HfLi2N2 [P6_3mc, no. 186] by r²SCAN => formation energy per atom -1.18 eV per atom
GaLiSi [P-6m2, no. 187] by r²SCAN => formation energy per atom -0.24 eV per atom
IrLaSi [P2_13, no. 198] by GGA-PBE => formation energy per atom -0.98 eV per atom
Ga2Ta3 [P4/mbm, no. 127] by r²SCAN => formation energy per atom -0.36 eV per atom
TlKRb2F6 [Fm-3m, no. 225] by HSE06 => formation energy per atom -2.50 eV per atom
PtYGe [Cmc2_1, no. 36] by r²SCAN => formation energy per atom -1.19 eV per atom
Bi2LaLi3 [P-3m1, no. 164] by r²SCAN => formation energy per atom -0.89 eV per atom
Fe3Ca2Sr3O12 [P1, no. 1] by r2SCAN+U => formation energy per atom -2.27 eV per atom
OsKCs2O6 [Fmm2, no. 42] by r²SCAN => formation energy per atom -1.44 eV per atom
ordered Ta0.5Nb0.5Tc [Fm-3m, no. 225] by r²SCAN => formation energy per atom -0.50 eV per atom
KNiCl3 [Pnma] by r2SCAN+U+rVV10 => formation energy per atom -1.50 eV per atom
C2N2S2 [C2/c] by r2SCAN+D4 => formation energy per atom 0.54 eV per atom